Simulation summary

1. Hf4Ta5Si6N18 (space group C2/m, no. 12): r2SCAN meta-GGA average volume per atom 10.9 Å³/atom